DFT results

formula; symmetry; case; theory; remark; result
Mn5Ta4Ti; P4/mmm; -; HSE06; doubtful: it includes the strain energy of another functional's geometry; E_f 0.38 eV atom⁻¹
GaZnMg (110) surface; C2/m; 11.1-Å-thick slab; HSE06; doubtful; N(E) within ~0.2 eV of EF 0.267 states/eV per atom